1. amorphous InGaZnO<sub>4</sub>, H atom (of a hydroxyl; nearest O at 0.971 and 2.13 Å; its O has Ga at 1.89 Å (which has 4 O), Zn at 2.01 Å (5 O)) at interstitial H (charge +1; as a hydroxyl; nearest metals Zn at 2.2 Å, Ga at 2.4 Å, In at 2.7 Å, Ga at 2.8 Å and In at 2.9 Å): HSE06 on r²SCAN geometries (remark: such values missed their lab check, which had only other elements; a learned potential made the glass) ²H quadrupolar coupling constant (C_Q) 0.284 MHz, EFG asymmetry parameter η 0.04
2. a-In–Ga–Zn–O with cation ratio In:Ga:Zn = 1:4:1, H atom (neighbours Ga at 1.62 Å (which has 5 O), Ga at 2.19 Å (4 O); nearest O at 2.44 and 2.63 Å) at interstitial H (charge -1; as H on metal; nearest metals Ga at 1.6 Å, Ga at 2.2 Å, Ga at 3.2 Å, Ga at 3.3 Å and In at 3.4 Å): HSE06 on r²SCAN geometries (remark: such values missed their lab check, which had only other elements; a learned potential made the glass; usually not the lowest form at this charge; includes a lasting rearrangement of the glass) ²H quadrupolar coupling constant (C_Q) 0.071 MHz, EFG asymmetry parameter η 0.06